Calculated properties

r2SCAN+rVV10 gives Tl$_{2}$SrHfS$_{4}$ (C2/c) a density-of-states mass of the electrons of 2.00 mₑ, an electron mass in the lightest direction of 0.79 mₑ, an electron mass in the heaviest direction of 3.40 mₑ, an electrons' distance to the next band at their edge of 0.09 eV, a density-of-states mass of the holes of 0.38 mₑ and a hole mass in the lightest direction of 0.20 mₑ.

r2SCAN gives Hg2Mo2O7 (P-1) an energy of formation of -1.61 eV per atom.

HSE06, on the structure from r2SCAN+rVV10 predicts that KAg$_{2}$P (P4/nmm) has an electronic permittivity in HSE06 of 7.49.

r2SCAN+rVV10 gives BaNb$_{6}$S$_{8}$ (P$\bar{3}$) a highest plasma frequency of any direction of 4.44 eV and a difference between the highest and the lowest plasma frequency of 3.86 eV.

HSE06 gives CuMgGaTe$_{3}$ (C222$_{1}$) a calculated least direct gap of 1.67 eV and a density of 5.05 g/cm³.

r2SCAN+rVV10 gives LiTlS (P4/nmm) a density-of-states mass of the electrons of 0.78 mₑ, an electron mass in the lightest direction of 0.26 mₑ, an electron mass in the heaviest direction of 0.33 mₑ, an electrons' distance to the next band at their edge of 1.40 eV, a density-of-states mass of the holes of 1.09 mₑ and a hole mass in the lightest direction of 0.67 mₑ.

r2SCAN gives NbPt$_{2}$ (Immm) a density of 16.90 g/cm³, an energy above competing phases of -47 meV/atom, a cohesive energy of 6.70 eV/atom and a states at Fermi level of 0.53 per eV per atom.

r2SCAN+U gives FeCrO$_{3}$ (R$\bar{3}$) a density of 5.21 g/cm³. Experiment gives FeCrO3 (R-3c) a density of 5 g/cm³.

HSE06 predicts that LiAcSbH (P3m1) has a volume of 20.9 Å³ per atom.

r2SCAN+rVV10 gives Hf$_{2}$CSb$_{2}$ (P$\bar{3}$m1) a density of 9.79 g/cm³, an energy above competing phases of 59 meV/atom, a cohesive energy of 6.02 eV/atom and a states at Fermi level of 0.26 per eV per atom.

r2SCAN predicts that NbRhGe (Pnma) has a spin polarisation of the current, negative for the minority spin of 0.0 %, a lowest plasma frequency of any direction of 1.45 eV, a highest plasma frequency of any direction of 1.78 eV, a resistivity times mean free path of 55.9 10⁻¹⁶ Ω m², a resistivity times mean free path, along the best axis of 47.9 10⁻¹⁶ Ω m² and a resistivity times mean free path, along the worst axis of 67.4 10⁻¹⁶ Ω m².

a learned potential, at 300 K with vibrations, on a structure that the potential relaxed and DFT didn't predicts that CeMgRh$_{2}$ (Fm$\bar{3}$m) has a volume at 300 K with vibrations by a learned potential of 18.07 Å³ per atom.